At the r2SCAN+rVV10 level, Ag3ReBr8 (#21) shows an Ag 4d orbital occupancy per atom of 9.8, an Ag 4d-band center vs. EF (occupied states) of -2.84 eV, a Re 5d orbital occupancy per atom of 5.2, a Re 5d-band center vs. EF (occupied states) of -3.29 eV, a Br 4p orbital occupancy per atom of 5.4 and a Br 4p-band center vs. EF (occupied states) of -2.78 eV.
According to r²SCAN, Au-197 Moessbauer spectrometry of BaCa3Au (#221) has a nuclear quadrupole splitting of Au of 0.00 mm/s.
According to r²SCAN, YNiPt (#189) has an average partial charge on yttrium by Bader partitioning of 1.71 e, an average partial charge on nickel by Bader partitioning of -0.49 e and an average partial charge on platinum by Bader partitioning of -1.22 e.
At the r2SCAN+rVV10 level, AuNpO2(TeO3)2 (#12) shows a closest Np–O contact distance of 1.76 Å, a closest Te–O contact distance of 1.87 Å and a closest Au–O contact distance of 2.03 Å.
According to r2SCAN shifted to the HSE06 gap, Ca3C3Se (#156) has an ordinary refractive index at 589 nm of 2.35 and a c-axis refractive index at 589 nm of 3.20.
According to r²SCAN, U2PuN3 (#71) has an average partial charge on uranium by Bader partitioning of 1.84 e, an average partial charge on plutonium by Bader partitioning of 1.52 e and an average partial charge on nitrogen by Bader partitioning of -1.73 e.
At the r2SCAN+rVV10 level, C12H14B2F8N2 (P21/c) shows an energy above hull (E_hull) of 156 meV per atom, a cohesion energy of 4.97 eV per atom and a theoretical density of 1.79 g/cc.
At the r²SCAN level, Pd6In2B (P4/mmm) shows a ΔHf of -0.47 eV per atom.